Simulation summary

PBE predicts that the (10-10) surface of MgTe in P6422 (6.5 Å film) has an EA of 3.40 eV.
r²SCAN predicts that the Co2Fe (11-20) surface in P-6m2 (d_slab = 4.9 Å) (remark: doubtful: it includes the strain energy of another functional's geometry) has an E_surf of 2.09 J/m2.
When undoped SnO (P4/nmm) is measured, the band gap is 0.7 eV. PBE+D3(BJ) gives a F dopant on an O site in stannous oxide (SnO) in Pmn2_1 (biaxial ε_∥ = -0.5% on (010), 6.25% F) a calculated largest E_g near the Fermi energy of 1.148 eV and a calculated gap between the highest occupied and lowest unoccupied levels of 0.000 eV.
PBEsol gives a substitutional Cd atom in bcc gold (sublattice concentration 1/32) (remark: doubtful) a mean density of states in a window of roughly ±0.4 eV centred on E_F of 0.264 states/eV per atom.
PET-OMat-S (machine-learned potential) predicts that the B1 lead(II) telluride (110) surface (d_slab = 13.7 Å) has an E_surf of 0.21 J/m2.
LDA predicts that a Pb dopant on an Al site (next to 1 As and 3 P) in ordered AlP0.75As0.25 in Amm2 (sublattice concentration 1/16) has a substitution energy of 2.32 eV.
rev-vdW-DF2 predicts that a freestanding sheet of GeTiO3 in R-3 (1L) has an EA of 4.07 eV.
RPBE predicts that Te substituting for I in Sr2H3I in P-3m1 (1 in 4) (remark: doubtful) has a net spin magnetic moment per cell of 0.333 μ_B and a maximum local spin moment of 0.015 μ_B.
LDA gives a S dopant on a Cl site (13-fold site) in ordered Ba0.5Ca0.5FCl in P4mm (25% S-doped) a net spin magnetic moment per cell of 1 μ_B and a maximum local spin moment of 0.405 μ_B.
BLYP predicts that a Cu dopant on a Zn site (site 1 of 4) in Zn2MgO3 in P3m1 (sublattice concentration 1/12) has a net spin magnetic moment per cell of 1 μ_B and a maximum local spin moment of 0.554 μ_B.
PBE0@PBE predicts that a freestanding sheet of BiSb3Se2Te4 has an EA of 3.92 eV.
PBE predicts that a (11-20) film of LiPt (about 8 Å thick, with In for the outermost Li) has an average nearest-neighbor distance of 2.650 angstrom, a geometric thickness (center to center of the outermost atoms) of 8.029 angstrom and a minimum distance d_min from a substitution site to any atom in the rest of the slab of 2.760 angstrom.